r²SCAN run on MgCd2O3 (Cc), absolute temperature 300 K finished: lattice thermal conductivity within one 100 nm grain (a) = 4.8 W/(m K), lattice thermal conductivity within one 100 nm grain (b) = 3.9 W/(m K), lattice thermal conductivity within one 100 nm grain (c) = 5.1 W/(m K)
r²SCAN run on Li2WO4 (R-3), absolute temperature 600 K finished: lattice thermal conductivity within one 100 nm grain (a) = 1.4 W/(m K), lattice thermal conductivity within one 100 nm grain (b) = 1.4 W/(m K), lattice thermal conductivity within one 100 nm grain (c) = 1.8 W/(m K)
r²SCAN run on ZnPdPt2O6 (Cmmm), at 300 K finished: lattice thermal conductivity within one 100 nm grain (a) = 8.2 W/(m K), lattice thermal conductivity within one 100 nm grain (b) = 7.4 W/(m K), lattice thermal conductivity within one 100 nm grain (c) = 16 W/(m K)
r2SCAN+rVV10 run on Mg2P2Se6 (R-3), absolute temperature 600 K finished: lattice thermal conductivity within one 100 nm grain (a) = 2.4 W/(m K), lattice thermal conductivity within one 100 nm grain (b) = 2.4 W/(m K), lattice thermal conductivity within one 100 nm grain (c) = 0.41 W/(m K)
r²SCAN run on Ca3Al2(SeO3)6 (R-3c), absolute temperature 600 K finished: lattice thermal conductivity within one 100 nm grain (a) = 1.7 W/(m K), lattice thermal conductivity within one 100 nm grain (b) = 1.7 W/(m K), lattice thermal conductivity within one 100 nm grain (c) = 1.2 W/(m K)
r²SCAN run on BaCrSe2F (P2_1/m), absolute temperature 300 K finished: lattice thermal conductivity within one 100 nm grain (a) = 1.4 W/(m K), lattice thermal conductivity within one 100 nm grain (b) = 3.1 W/(m K), lattice thermal conductivity within one 100 nm grain (c) = 1.0 W/(m K)
r²SCAN run on Ca3GaN3 (Cmcm), at 600 K finished: lattice thermal conductivity within one 100 nm grain (a) = 2.3 W/(m K), lattice thermal conductivity within one 100 nm grain (b) = 2.2 W/(m K), lattice thermal conductivity within one 100 nm grain (c) = 2.5 W/(m K)
r²SCAN run on Mg2ZnSeS2 (Cmc2_1), absolute temperature 600 K finished: lattice thermal conductivity within one 100 nm grain (a) = 2.7 W/(m K), lattice thermal conductivity within one 100 nm grain (b) = 3.0 W/(m K), lattice thermal conductivity within one 100 nm grain (c) = 4.0 W/(m K)
r2SCAN+rVV10 run on Ba3MnUS6 (R-3c), absolute temperature 300 K finished: lattice thermal conductivity within one 100 nm grain (a) = 1.2 W/(m K), lattice thermal conductivity within one 100 nm grain (b) = 1.2 W/(m K), lattice thermal conductivity within one 100 nm grain (c) = 1.7 W/(m K)
r2SCAN+U run on YCoO3 (Pnma), absolute temperature 600 K finished: lattice thermal conductivity within one 100 nm grain (a) = 4.0 W/(m K), lattice thermal conductivity within one 100 nm grain (b) = 4.0 W/(m K), lattice thermal conductivity within one 100 nm grain (c) = 3.8 W/(m K)
r²SCAN run on Ca2PtGaO6 (P2_1/c), absolute temperature 300 K (remark: metallic, and in good metals electrons carry most of the heat; the lattice part leaves out scattering by electrons, so may be too high) finished: lattice thermal conductivity within one 100 nm grain (a) = 4.2 W/(m K), lattice thermal conductivity within one 100 nm grain (b) = 4.3 W/(m K), lattice thermal conductivity within one 100 nm grain (c) = 4.5 W/(m K)
r2SCAN+rVV10 run on Ca3Cu2O4Br2 (I4/mmm), at 300 K finished: lattice thermal conductivity within one 100 nm grain (a) = 4.8 W/(m K), lattice thermal conductivity within one 100 nm grain (b) = 4.8 W/(m K), lattice thermal conductivity within one 100 nm grain (c) = 0.61 W/(m K)